Calculated properties

[RPBE-D3(0) on r2SCAN+rVV10 geometries] He/h-BN (one atom on a free-standing monolayer with a single B vacancy), physisorbed: net spin moment = 1 μB, size of the largest atomic moment that opposes the main one (in its PAW sphere) = 0.42 μB, size of the largest atomic moment (in its PAW sphere) = 0.53 μB
[a collision-limit estimate on ωB97M-V//PBE0-D3(BJ)] gas-phase reaction Ga(NH2)(NMe2)2 → Ga(NH2)(NMe2) + NMe2 (remark: not checked against measurements): log10 of an upper bound on the high-pressure rate constant in s⁻¹ (200 °C) = -14.1, log10 of an upper bound on the high-pressure rate constant in s⁻¹ (300 °C) = -8.1, log10 of an upper bound on the high-pressure rate constant in s⁻¹ (400 °C) = -3.9
[HSE06] oxygen vacancy near the a-HfO₂/a-Al₂O₃ interface, at a depth of 5.1 Å in amorphous Al₂O₃ from interface 2, 3-fold coordinated by Al, EF = E_VBM of a-HfO₂, relative to molecular O₂ (remark: one site in one model; not checked against measurements): formation energy (charge 0) = 6.13 eV
[r2SCAN] amorphous In-Ga-Zn-O (In:Ga:Zn = 1:2:1), Ga atom (bonded to 4 O; 2.86 Å from the defect) at interstitial H (charge -1; as a hydroxyl; nearest metals In at 2.6 Å, Ga at 2.6 Å, In at 2.6 Å, Ga at 2.9 Å and Ga at 3.3 Å) (remark: not checked against measurements; a learned potential made the glass; metals trap two of the electrons, and in HSE06 such forms are almost never as stable as charge +1; includes a lasting rearrangement of the glass; without the cell's charged background, about 0.2 eV higher per unit of positive charge; with the core hole its sign may differ): initial-state Ga 1s binding-energy shift (relative to its element's mean in the defect-free film) = 0.38 eV, initial-state Ga 1s binding-energy shift (relative to the same atom without the defect) = 0.12 eV
[r2SCAN with HSE06 band edges] Ge, point defect Auᵢ, at the chemical-potential limit giving the lowest formation energy, Δμ(Au) = 0 eV (elemental reference) (remark: an unsure finite-size correction; a lower state may be missing; not checked against measurements): formation energy with Fermi level at valence band top (charge +1) = 2.40 eV, formation energy with Fermi level in mid gap = 2.77 eV
[RPBE//rev-vdW-DF2] HCO* → CO* + H* on the Si-terminated C54-TiSi₂(111) surface (remark: not checked against measurements): reaction energy (each species adsorbed separately) = -0.34 eV
[transition-state theory on rev-vdW-DF2//r2SCAN+rVV10] amorphous HfO₂ with 6.7 OH per 100 Å² of surface, reaction MoO2Cl2 → MoO2Cl* + Cl* at a full inhibitor layer of 3-hexyne (bound by hexyne + H* → C6H11*; 2.5 per nm²), A = 1.19 nm², P = 10 Pa (remark: not checked against measurements; from a constrained structure, not a true saddle; one patch of a glass that a learned potential made; the product can fall back, so it assumes a further step that takes 1 s; the true top may be higher; with estimated vibrations): log10 of the net rate per site in s⁻¹, ignoring competing reactions (250 °C) = -9.8, log10 of the net rate per site in s⁻¹, ignoring competing reactions (400 °C) = -10.7, log10 of the net rate per site in s⁻¹, ignoring competing reactions (550 °C) = -11.2
[CCSD(T)//PBE0-D3(BJ)] gas-phase reaction GaMe2Cl + H2O → GaMe2(OH) + HCl (remark: not checked against measurements): reaction enthalpy at 298 K = 61.6 kJ/mol